DFT results

- parallel-stacked bilayer WS2 in AbA BcB registry, vertical pressure Pz = 4 GPa, site labels in bottom-up order, uppercase anions: LDA (remark: not checked against measurements) interlayer spacing between the facing atomic planes 2.630 Å, electrostatic potential step (vacuum above minus below) -137.9 mV, interlayer shear mode of rigid layers 30.1 cm-1, interlayer breathing mode of rigid layers 48.7 cm-1, splitting of the top two valence bands at K 166 meV, mean electrostatic potential at the upper layer's atoms minus the lower's -135.6 mV